{"compound": "bare Ag(111) substrate", "system": "ordered monolayer of the phosphonic acid C10H6F17O3P (R-PO(OH)2 → RPO3* + H2, R = 1H,1H,2H,2H-perfluorodecyl), 2.32 molecules per nm², 1 per cell", "method": "optB88-vdW on rev-vdW-DF2 geometries", "remark": "not checked against measurements; noisy by about 0.05 eV", "work function of the bare surface [eV]": 4.78}
{"compound": "wurtzite AlN", "space_group": "P63mc", "system": "Cr on Al's site, charge +2, spin 1/2, about Cs symmetry, nucleus: Al with 4 N at 1.87 to 1.97 Å, 3.16 Å from the atom with the most spin, mean of 2 alike", "method": "PBEsol on HSE06 geometries", "remark": "the isotropic part lacks core polarization", "isotropic ²⁷Al HFCC [MHz]": 15.2, "²⁷Al anisotropic hyperfine constant b (A∥ = a + 2b) [MHz]": 1.57}
{"compound": "NH3/Ru(10-15) precovered with dmpd at a density of 1.2 nm⁻²", "system": "1.69 nm² cell, dmpd: 2,4-dimethylpentadienyl", "method": "rev-vdW-DF2", "remark": "this method missed its lab check on clean surfaces; the clean surface's cell may differ in width", "change in E_ads with respect to the pristine surface (positive = less strongly bound) [eV]": 0.14}
{"compound": "Ba-doped tetragonal (P42/nmc) HfO2 with Ba on 6.25% of cation sites and compensating vacancies on 3.12% of O sites", "system": "clamped to the polar phase's (001) plane at -2% biaxial strain, in its own lowest orientation, one quasi-random Hf30Ba2O62 cell", "method": "r2SCAN+rVV10", "remark": "the tetragonal cell is distorted, and is tetragonal only on average", "density (ρ) [g/cm3]": 10.324, "effective IR-active phonon frequency [cm⁻¹]": 272}